Sc$_2$Sn (space group P6$_3$/mmc) by HISS -> density of states within about 0.2 eV of the Fermi level 1.070 states/eV per atom
CuRh$_3$ (space group I4/mmm) by r²SCAN -> density of states within about 0.2 eV of the Fermi level 1.118 states/eV per atom, mean Fermi velocity 3.310 10⁵ m/s, Drude plasma energy (mean over directions) 5.766 eV, Drude plasma energy (in the basal plane) 6.557 eV, Drude plasma energy (along c) 3.710 eV, resistivity times mean free path, ρλ (mean over directions) 6.443 10⁻¹⁶ Ω m²
NbTaW2Mo4 (space group P4/mmm) by LDA -> density of states within about 0.2 eV of the Fermi level 0.462 states/eV per atom
BaAu$_2$In$_2$ (space group I4/mmm) by WC -> density of states within about 0.2 eV of the Fermi level 0.600 states/eV per atom